DFT results

We ran TASK on interstitial-type O defect near the boundary of non-crystalline Al2O3 on non-crystalline In3GaZn2O8 (inside the amorphous Al2O3 film, 5.6 Å off interface 1, 0 state bonded to 1 aluminum and 1 oxygen, -2 state bonded to 3 aluminum) (remark: one site in one model; a metastable level in HSE06; the defect moves or rebonds away from this site; its depth differs with its charge; the same calculation in HSE06 missed its lab check) and found that its (0/-1) charge transition level above the VBM of amorphous In3GaZn2O8 is 0.86 eV and its (-1/-2) charge transition level above the VBM of amorphous In3GaZn2O8 is 0.90 eV.